{"formula": "monoclinic HfO2", "case": "gold-for-hafnium substitution, net spin 1 μB at charge -2 and 0 μB at charge -3", "xc": "HSE", "remark": "it has rearranged away from the named sites", "configuration-coordinate difference ΔQ between the q = -2 and q = -3 equilibrium geometries [amu^½ Å]": 13.56, "largest atom displacement on changing charge state, -2/-3 [Å]": 0.90}
{"formula": "monoclinic GaInO4Zn", "sg": "P2/m", "case": "selenium-for-oxygen substitution, with its cations ordered, on the O site with 1 Ga + 3 In neighbours at a mean 2.15 Å, net spin 0 μB at charge +4 and 1 μB at charge +3", "xc": "HSE", "remark": "it has rearranged away from the named sites; one charge is never the lowest (negative U); an unsure charge correction", "configuration-coordinate difference ΔQ between the q = +4 and q = +3 equilibrium geometries [amu^½ Å]": 4.82, "largest atom displacement on changing charge state, +4/+3 [Å]": 0.34}
{"formula": "β-Si3N4", "sg": "P63/m", "case": "Rh on Si's site, net spin 1 μB at charge -2 and 0 μB at charge -3, in a metastable form at charge -2", "xc": "DD-r2SCAN", "remark": "one charge is never the lowest (negative U); the spin is unsure", "configuration-coordinate difference ΔQ between the q = -2 and q = -3 equilibrium geometries [amu^½ Å]": 8.43, "largest atom displacement on changing charge state, -2/-3 [Å]": 1.13}
{"formula": "wurtzite GaN", "case": "nickel in an interstitial position, net spin 2 μB at charge +2 and 1 μB at charge +1", "xc": "HISS", "configuration-coordinate difference ΔQ between the q = +2 and q = +1 equilibrium geometries [amu^½ Å]": 4.48, "largest atom displacement on changing charge state, +2/+1 [Å]": 0.47}
{"formula": "4H-SiC", "sg": "P63mc", "case": "Ir on Si's site, on the hexagonal site of Si, net spin 2 μB at charge -1 and 3 μB at charge -2", "xc": "HISS", "configuration-coordinate difference ΔQ between the q = -1 and q = -2 equilibrium geometries [amu^½ Å]": 0.67, "largest atom displacement on changing charge state, -1/-2 [Å]": 0.07}
{"formula": "orthorhombic N2OSi2", "sg": "Cmc21", "case": "tin-for-silicon substitution, net spin 0 μB at charge 0 and 1 μB at charge -1", "xc": "HSE", "remark": "one charge is never the lowest (negative U)", "configuration-coordinate difference ΔQ between the q = 0 and q = -1 equilibrium geometries [amu^½ Å]": 4.58, "largest atom displacement on changing charge state, 0/-1 [Å]": 0.60}
{"formula": "2H-AlN", "case": "nickel-for-aluminum substitution, net spin 2 μB at charge -1 and 1 μB at charge -2", "xc": "r²SCAN", "configuration-coordinate difference ΔQ between the q = -1 and q = -2 equilibrium geometries [amu^½ Å]": 2.25, "largest atom displacement on changing charge state, -1/-2 [Å]": 0.27}
{"formula": "near-interfacial H_i defect in an a-Al2O3/a-In3GaZn2O8 stack", "case": "2.3 Å into the amorphous Al2O3 from interface 1, bonded to 1 O at charge +1, bonded to 1 Ga + 1 In at charge -1", "xc": "HSE", "remark": "one site in one model; one charge is only metastable; its depth differs with its charge; this method missed its lab check; includes rebonding", "configuration-coordinate difference ΔQ between the +1 and -1 charge states [amu^½ Å]": 20.5}
{"formula": "zinc blende GeSi", "sg": "F-43m", "case": "mercury-for-silicon substitution, an ordered alloy, net spin 3 μB at charge +1 and 2 μB at charge 0", "xc": "r²SCAN", "remark": "the spin is unsure; a lower electronic state was found; one charge would lose its carrier to a band", "configuration-coordinate difference ΔQ between the q = +1 and q = 0 equilibrium geometries [amu^½ Å]": 0.84, "largest atom displacement on changing charge state, +1/0 [Å]": 0.04}
{"formula": "near-interfacial H_i defect in an a-Al2O3/a-InGaZn4O7 stack", "case": "1.1 Å into the amorphous Al2O3 from interface 1, bonded to 1 O at charge +1, bonded to 1 Ga + 1 Zn at charge -1", "xc": "HSE", "remark": "one site in one model; one charge is only metastable; its depth differs with its charge; this method missed its lab check; includes rebonding", "configuration-coordinate difference ΔQ between the +1 and -1 charge states [amu^½ Å]": 7.4}
{"formula": "β-Ga2O3", "sg": "C2/m", "case": "Tc on Ga's site, on the Ga site with 6 O neighbours at a mean 2.00 Å, net spin 3 μB at charge +1 and 2 μB at charge 0", "xc": "HISS", "configuration-coordinate difference ΔQ between the q = +1 and q = 0 equilibrium geometries [amu^½ Å]": 1.35, "largest atom displacement on changing charge state, +1/0 [Å]": 0.10}
{"formula": "α-quartz O2Si", "sg": "P3221", "case": "copper in an interstitial position, net spin 1 μB at charge 0 and 0 μB at charge -1, in a metastable form at charge -1", "xc": "DD-r2SCAN", "remark": "one charge is never the lowest (negative U)", "configuration-coordinate difference ΔQ between the q = 0 and q = -1 equilibrium geometries [amu^½ Å]": 3.02, "largest atom displacement on changing charge state, 0/-1 [Å]": 0.28}
{"formula": "diamond cubic Si", "sg": "Fd-3m", "case": "substitutional zinc dopant paired with a substitutional boron dopant, net spin 1 μB at charge 0 and 0 μB at charge -1", "xc": "HISS", "remark": "the spin is unsure", "configuration-coordinate difference ΔQ between the q = 0 and q = -1 equilibrium geometries [amu^½ Å]": 1.38, "largest atom displacement on changing charge state, 0/-1 [Å]": 0.10}
{"formula": "an O vacancy near the interface of SiO2 on 4H-SiC(1-100)", "case": "3.2 Å into the amorphous SiO2 from interface 2, at a site bonded to 2 Si", "xc": "HSE", "remark": "one site in one model; not converged with the cell's size; this method missed its lab check; includes rebonding", "configuration-coordinate difference ΔQ between the +2 and 0 charge states [amu^½ Å]": 11.1}
{"formula": "α-Al2O3", "sg": "R-3c", "case": "interstitial C, net spin 0 μB at charge 0 and 1 μB at charge -1", "xc": "HSE", "configuration-coordinate difference ΔQ between the q = 0 and q = -1 equilibrium geometries [amu^½ Å]": 2.32, "largest atom displacement on changing charge state, 0/-1 [Å]": 0.31}
{"formula": "monoclinic ZrO2", "sg": "P21/c", "case": "Hg on Zr's site, net spin 0 μB at charge 0 and 1 μB at charge -1, in a metastable form at charge -1", "xc": "HISS", "remark": "one charge is never the lowest (negative U)", "configuration-coordinate difference ΔQ between the q = 0 and q = -1 equilibrium geometries [amu^½ Å]": 7.32, "largest atom displacement on changing charge state, 0/-1 [Å]": 0.46}